Computed values

With GGA-PBEsol, we obtain for Rh3Co5 (I-4m2) a volume of 11.7 Å^3/atom. With N12-SX, we obtain for Sn substituting for Bi (site 2 of 2) in LaScBi2O6 (R3) (1 in 6) a calculated largest Eg near the Fermi energy of 1.744 eV, a calculated ε(lowest unoccupied) − ε(highest occupied) of 1.609 eV, a net spin magnetisation per cell of 1 μ_B and a largest single-site spin moment (m_max) of 0.401 μ_B.